{"formula": "LiY(BH4)4", "sg": "P-42m, tetragonal", "xc": "r2SCAN+rVV10 shifted to the HSE06 gap", "refractive index at 589 nm (across c)": 1.65, "refractive index at 589 nm (along c)": 1.61}
{"formula": "AgMgZnF6", "sg": "C2/c, monoclinic", "xc": "r²SCAN", "elastic constant (C44) [GPa]": 32.3, "elastic constant (C55) [GPa]": 29.4, "elastic constant (C66) [GPa]": 32.5, "elastic constant (C15) [GPa]": 11.8, "elastic constant (C25) [GPa]": -1.3, "elastic constant (C35) [GPa]": 9.4}
{"formula": "Ti6GeN", "sg": "R-3m, rhombohedral", "xc": "r²SCAN", "field gradient Vzz (Ti) [×10²¹ V/m²]": -4.50, "field gradient's asymmetry (Ti)": 0.75, "quadrupole coupling size (Ti) [MHz]": 26.9, "highest NQR line (Ti) [MHz]": 5.42, "field gradient Vzz (Ge) [×10²¹ V/m²]": 6.52, "field gradient's asymmetry (Ge)": 0.00}
{"formula": "C16H6F4N4", "sg": "P2_1/c, monoclinic", "xc": "r2SCAN+rVV10 shifted to the HSE06 gap", "calculated onset above band gap [eV]": 0.00, "onset of direct absorption at 10 per μm [eV]": 3.55, "direct absorption at 589 nm [per μm]": 0.00, "efficiency of an ideal solar cell 0.5 μm thick by direct absorption [%]": 1.1}
{"formula": "FeGeOSe", "sg": "Pca21", "xc": "r2SCAN+rVV10", "field gradient Vzz (Fe) [×10²¹ V/m²]": 7.73, "field gradient's asymmetry (Fe)": 0.26, "field gradient Vzz (Ge) [×10²¹ V/m²]": -9.02, "field gradient's asymmetry (Ge)": 0.63, "quadrupole coupling size (Ge) [MHz]": 42.7, "highest NQR line (Ge) [MHz]": 6.89}
{"formula": "Ba2CaB6O12", "sg": "R-3, rhombohedral", "xc": "r²SCAN", "nearest neighbours (B–O) [Å]": 1.32, "nearest neighbours (Ca–O) [Å]": 2.35, "nearest neighbours (Ba–O) [Å]": 2.79}
{"formula": "Ca2NiCuAs2", "sg": "P-6m2, hexagonal", "xc": "r²SCAN", "bulk modulus [GPa]": 76}
{"formula": "Sc4Ir3Pd", "sg": "P4/mmm, tetragonal", "xc": "r²SCAN", "interband ε2 (0.5 eV)": 85, "interband ε2 (0.75 eV)": 60, "interband ε2 (1 eV)": 47, "interband ε2 (1.25 eV)": 38, "interband ε2 (1.5 eV)": 23, "interband ε2 (2 eV)": 11}
{"formula": "C4H10BClN2O", "sg": "P-1, triclinic", "xc": "r2SCAN+rVV10 shifted to the HSE06 gap", "onset of direct absorption at 1 per μm [eV]": 7.21, "calculated onset above band gap [eV]": 0.35, "onset of direct absorption at 10 per μm [eV]": 7.66, "direct absorption at 589 nm [per μm]": 0.00, "efficiency of an ideal solar cell 0.5 μm thick by direct absorption [%]": 0.0}
{"formula": "Nb4GeB2P", "sg": "P-6m2", "xc": "r²SCAN", "plasma frequency [eV]": 3.64, "rms Fermi velocity [×10⁵ m/s]": 4.42, "resistivity times mean free path [×10⁻¹⁶ Ω m²]": 18.3, "lowest plasma frequency [eV]": 2.75, "highest plasma frequency [eV]": 4.96, "resistivity times mean free path along best axis [×10⁻¹⁶ Ω m²]": 11.3}
{"formula": "ZrTaMn2Ir2Al2", "sg": "P-4m2, tetragonal", "xc": "r²SCAN", "nearest neighbours (Ir–Al) [Å]": 2.68, "nearest neighbours (Ta–Ir) [Å]": 2.68, "nearest neighbours (Mn–Al) [Å]": 2.69, "nearest neighbours (Ta–Mn) [Å]": 2.69, "nearest neighbours (Zr–Mn) [Å]": 2.75}
{"formula": "Cu2Sb", "sg": "C2/m", "xc": "r2SCAN+rVV10", "electrons per atom (filled shells, Cu 3d)": 9.8, "band centre from the Fermi level (filled shells, Cu 3d) [eV]": -3.27, "electrons per atom (filled shells, Sb 5s)": 1.8, "band centre from the Fermi level (filled shells, Sb 5s) [eV]": -9.41, "electrons per atom (filled shells, Sb 5p)": 3.7, "band centre from the Fermi level (filled shells, Sb 5p) [eV]": -3.70}
{"formula": "Nb6CoRu5", "sg": "C2/m, monoclinic", "xc": "r²SCAN", "resistivity times mean free path along worst axis [×10⁻¹⁶ Ω m²]": 18.6, "spin polarisation of current [%]": -9}
{"formula": "B8S16", "sg": "P21/c", "xc": "r2SCAN+rVV10", "mean Bader basin volume (B) [Å³]": 4.4, "mean Bader basin volume (S) [Å³]": 28.8}
{"formula": "CaMg2Bi2", "sg": "P-3m1, trigonal", "xc": "r2SCAN+rVV10", "mean Bader basin volume (Ca) [Å³]": 15.8, "mean Bader basin volume (Mg) [Å³]": 8.1, "mean Bader basin volume (Bi) [Å³]": 58.3}
{"formula": "Rb2NbI5Br", "sg": "I4mm, tetragonal", "xc": "r2SCAN+rVV10", "electrons per atom (filled shells, Rb 4p)": 6.0, "band centre from the valence band top (filled shells, Rb 4p) [eV]": -10.94, "electrons per atom (filled shells, Nb 4d)": 3.8, "band centre from the valence band top (filled shells, Nb 4d) [eV]": -2.91, "electrons per atom (filled shells, I 5p)": 5.4, "band centre from the valence band top (filled shells, I 5p) [eV]": -2.22}
{"formula": "V5O9", "sg": "P1, triclinic", "xc": "HSE06", "calculated band gap [eV]": 1.38, "measured": "V5O9 (P-1): band gap 0.2 eV"}
{"formula": "Ta4Nb4V", "sg": "I4/mmm", "xc": "r²SCAN", "energy of formation [eV per atom]": 0.00}
{"formula": "TiZn3Ga3", "sg": "R-3m, rhombohedral", "xc": "r²SCAN", "interband ε2 (3 eV)": 25, "interband ε2 (5 eV)": 8.4}
{"formula": "AlTi2O5", "sg": "Cmcm", "xc": "r2SCAN+U", "electron mass (along c) [m_e]": 2.0, "electron mass (along a) [m_e]": 2.0, "electron mass (along b) [m_e]": 3.3}
{"formula": "Na3La2SmS6", "sg": "C2/m, monoclinic", "xc": "r2SCAN+rVV10", "field gradient Vzz (La) [×10²¹ V/m²]": 4.80, "field gradient's asymmetry (La)": 0.06, "quadrupole coupling size (La) [MHz]": 23.9, "highest NQR line (La) [MHz]": 5.12}
{"formula": "Y3Ni2Pd", "sg": "P4/mmm, tetragonal", "xc": "r²SCAN", "energy of formation [eV per atom]": -0.50}
{"formula": "BaPu2Cl8", "sg": "P-1, triclinic", "xc": "r2SCAN+rVV10", "volume [Å³ per atom]": 25.6}
{"formula": "RbLiB2Cl8", "sg": "R-3, rhombohedral", "xc": "r²SCAN", "energy above hull [meV/atom]": 22, "cohesive energy [eV/atom]": 3.57, "density [g/cm³]": 2.38}
{"formula": "Th7Pt3", "sg": "P6_3mc, hexagonal", "xc": "r²SCAN", "volume [Å³ per atom]": 28.3}
{"formula": "Ti5C4O", "sg": "Immm, orthorhombic", "xc": "r²SCAN", "interband ε2 (0.5 eV)": 36, "interband ε2 (0.75 eV)": 29, "interband ε2 (1 eV)": 19, "interband ε2 (1.25 eV)": 14, "interband ε2 (1.5 eV)": 9.8, "interband ε2 (2 eV)": 8.3}
{"formula": "Sr8PdN4", "sg": "R-3m, rhombohedral", "xc": "r2SCAN+rVV10", "bulk modulus [GPa]": 34}
{"formula": "Y10Bi3Sb3", "sg": "P-62m", "xc": "r2SCAN+rVV10", "energy of formation [eV per atom]": -1.00}
{"formula": "alpha-ThSi2", "xc": "r²SCAN", "states at Fermi level with spin-orbit coupling [per eV per atom]": 0.69}
{"formula": "TlCrMoF6", "sg": "C2/c, monoclinic", "xc": "r2SCAN+U", "largest spin moment within a sphere [μB]": 3.16}
{"formula": "Ba2MgIn2As4", "sg": "C2/m, monoclinic", "xc": "r2SCAN+rVV10", "energy of formation [eV per atom]": -0.88}
{"formula": "SrRhZnSi2", "sg": "I-4m2, tetragonal", "xc": "r²SCAN", "unscreened plasma energy of free electrons [eV]": 4.81, "lowest plasmon [eV]": 15.26, "plasmonic quality −ε1/ε2 at 633 nm": 0.07, "sunlight absorbed by an opaque piece [%]": 44, "daylight through a 10 nm film [%]": 45, "width of hyperbolic range [eV]": 0.00}